First-principles data

Crystal, Case, Method, Density-of-states mass of the electrons in HSE06 [mₑ]
chalcopyrite MgP2Si, carriers: electrons, "HSE06 with spin-orbit coupling where it matters, at 300 K", 0.35